{"compound": "1T-tin(IV) selenide", "space_group": "P-3m1", "system": "Sb_{Sn}", "method": "r2SCAN+rVV10 with HSE06 band edges", "unpaired electrons (charge +1)": 0.00, "unpaired electrons (charge 0)": 1, "unpaired electrons (charge -1)": 0.00}
{"compound": "Mg3ZnS4", "space_group": "P-43m", "system": "Li on Mg's site", "method": "r2SCAN with HSE06 band edges", "unpaired electrons (charge +1)": 0.00, "unpaired electrons (charge 0)": 1, "unpaired electrons (charge -1)": 0.00}
{"compound": "PuCoAl (0 1 1) surface", "space_group": "Amm2", "system": "terminated by Pu over Co, Al and PuCoAl", "method": "r²SCAN", "work function [eV]": 2.94}
{"compound": "C49 TiSi2", "space_group": "Cmcm", "system": "(110) surface, ending in Ti over Si", "method": "r²SCAN", "outer atoms move out from slab middle (Ti) [Å]": -0.21}